NbSi2P4 in R3m, spin-orbit: if heavy
functional: linear response in r2SCAN
r2SCAN electron-phonon coupling constant λ including any spin-orbit correction: 1.32

orthorhombic Nb$_{3}$C in Pmmn
functional: linear response in r2SCAN
r2SCAN electron-phonon coupling constant λ including any spin-orbit correction: 0.36